DFT results

Task: estimate the MACE-MPA-0 (machine-learned potential) result for NbO2 (Pbca).
Answer: relative energy vs. the I41/a polymorph 56.22 meV/atom